Computed values

We ran HSE06 on Al3AsSb2 in P3m1, no. 156 and found that its computed band gap is 1.08 eV.
When Cu2AuPd2 in C2/m, no. 12 is calculated with r2SCAN, the mean nearest-neighbour (NN) distance of palladium for a coordination number of 12 is 2.720 Å.
We ran HSE03 on Ge3Te4 in R-3m (on the lattice of Sn3Te4) and found that its average DOS within approximately ±0.2 eV of the Fermi level is 0.452 states/eV per atom.
When AlSCl in P3m1, no. 156 is calculated with r2SCAN+D3(BJ), the lowest optical-branch frequency at the BZ center (negative for an imaginary mode) is 79.93 cm⁻¹.
When BeMgPH in P3m1, no. 156 is calculated with rSCAN, the V/N is 12.1 Å³/atom.
When Cu3PtCa2 in R-3m, no. 166 is calculated with PBEsol, the V/N is 16.8 Å³/atom.
We ran LDA on RbBiSeTe in R3m and found that its computed band gap is 1.12 eV.
We ran HSE06 on Sr2P in Pnnm, no. 58 and found that its average DOS within approximately ±0.2 eV of the Fermi level is 0.721 states/eV per atom.